DFT results

La3NTeSe in P21/m, (010) surface, 8.4 Å film | r2SCAN | calculated VBM–CBM gap: 0.00 eV
Hf2RhZn in P4/mmm, (110) surface, 11.6 Å film | r²SCAN+rVV10+SOC | work function: 4.30 eV
BaAu2Ga2 in I4/mmm | r2SCAN | calculated VBM–CBM gap: 0.00 eV
Nb3Be2 in #127, substitutional Mo on the Nb site (12-fold site), 1-in-18 replacement | r2SCAN | ΔE_sub: -0.30 eV
(001) MoSi2O6 surface in #15, slab thickness = 9.7 Å | vdW-DF-cx | CBM depth below vacuum: 6.47 eV
Zr3CoNiSi3 in Amm2, Au substituting for Ni, 1 in 6 | r²SCAN+rVV10 | electronic DOS in a window of about ±0.4 eV centered on the Fermi energy: 0.624 states/eV per atom
TiRuAl2 in F-43m, neutral Ti-on-Ru antisite, 32-atom cell | PBEsol+DMFT | largest long-lived d-shell local moment in the paramagnetic state: 0.922 μ_B | maximum instantaneous local moment of a d shell: 1.826 μ_B
TaWO4 in Cm, sheet, 1 layer | rVV10 | cleavage energy Ecl: 0.44 J/m²